Relaxed structures from a DFT study of a free-standing 0.63 nm thick (01-12) film of Pt2Al3 (P-3m1); 9 atomic layers

They can include metastable forms, forms that only their symmetry keeps from distorting, and reference structures, such as a clean host or a free molecule. Many lattices were held, and may come from another functional.

A film (9 Al and 6 Pt atoms), relaxed in PBEsol:
15
Lattice="4.2083 0 0 0 8.9475 0 0 0 19.4" pbc="T T F"
Al 2.104 6.075 7.421
Al 2.104 8.883 7.579
Pt 0 4.646 7.706
Pt 0 7.476 7.732
Al 2.104 3.307 7.802
Pt 2.104 1.527 9.508
Al 0 2.985 9.555
Al 0 0 9.7
Al 0 5.963 9.845
Pt 2.104 7.421 9.892
Al 2.104 5.64 11.598
Pt 0 1.471 11.668
Pt 0 4.302 11.694
Al 2.104 0.064 11.821
Al 2.104 2.873 11.979

A film (9 Al and 6 Pt atoms), relaxed in r2SCAN:
15
Lattice="4.2083 0 0 0 8.9475 0 0 0 19.4" pbc="T T F"
Al 2.104 6.091 7.394
Al 2.104 8.867 7.594
Pt 0 4.647 7.709
Pt 0 7.477 7.729
Al 2.104 3.331 7.824
Pt 2.104 1.533 9.493
Al 0 2.978 9.551
Al 0 0 9.7
Al 0 5.969 9.849
Pt 2.104 7.414 9.907
Al 2.104 5.616 11.576
Pt 0 1.47 11.671
Pt 0 4.3 11.691
Al 2.104 0.08 11.806
Al 2.104 2.857 12.006
